Simulation summary

Task: estimate the DFT (PBEsol) result for neutral interstitial hydrogen in trigonal MgLaRu in P31m, No. 157 (27-atom cell, chemical potentials of the pure elements).
Answer: defect formation energy -0.7 eV